Computed values

| Crystal | Space group | experimental value | Theory | B0 [GPa] |
|---|---|---|---|---|
| Ti3WAl2 | P-3m1 | - | DFT-r2SCAN | 152 |
| HgBe2Te3 | Imm2 | - | r²SCAN+rVV10 | 54 |
| Ca2CrRe2O12 | C2/c | - | DFT-r2SCAN | 46 |
| HoSnGe | Cmcm | - | DFT-r2SCAN | 73 |
| BaMn4FeGe2Sb | P4/mmm | - | DFT-r2SCAN | 61 |
| Fe16Ag2Ga5Te4 | P4/mmm | - | DFT-r2SCAN | 82 |
| Mg2Rh2Hg | Cmcm | - | DFT (LDA) | 132 |
| Ba2Ti3TaAs4O2 | Cmmm | - | DFT-PBEsol | 86 |
| MgIn6Ti(BO3)8 | R-3 | - | DFT-r2SCAN | 167 |
| MgSi16O32 | P2/m | - | DFT-r2SCAN | 20 |
| GeV2MoO10 | P21 | - | r²SCAN+U | 56 |
| Li3Sr3MgGa5Al8N16 | P1 | - | DFT-r2SCAN | 133 |
| HfC | P63/mmc | HfC (Fm-3m): bulk modulus 241 GPa (298 K) | DFT-r2SCAN | 193 |
| Rh5In6 | Immm | - | DFT-r2SCAN | 147 |
| Re2Si3 | I4/mmm | - | DFT-r2SCAN | 269 |
| La2RhTaO7 | Imma | - | DFT-r2SCAN | 185 |
| Ba6HfO8 | Fm-3m | - | DFT-r2SCAN | 80 |
| GeTa2O6 | P-1 | - | r²SCAN+rVV10 | 135 |
| Cs2Li2ZrS4 | P42/mcm | - | DFT-r2SCAN | 20 |
| CaY6ThC10 | Pm | - | DFT-PBEsol | 101 |
| RhV3S4 | C2/m | - | DFT-r2SCAN | 109 |
| Sc3ZrC2 | R-3m | - | DFT-r2SCAN | 99 |
| MgBeSn2P4 | I-4 | - | DFT-r2SCAN | 70 |
| LaAlTe | Cmcm | - | r²SCAN+rVV10 | 47 |
| KCaAs | P4/nmm | - | DFT-r2SCAN | 24 |
| Ba3Ge2O4 | R-3m | - | r²SCAN+rVV10 | 75 |
| Au3Cd5 | I4/mcm | - | DFT-r2SCAN | 88 |
| Pa2CBr | R-3m | - | r²SCAN+rVV10 | 105 |
| Ti10O13 | C2/m | - | DFT-r2SCAN | 212 |
| TaNb3N4 | P-6m2 | - | DFT-r2SCAN | 339 |
| CmTi2O6 | C2/m | - | r²SCAN+U | 141 |
| Hf3AgB4Bi2 | P-6m2 | - | DFT-PBEsol | 104 |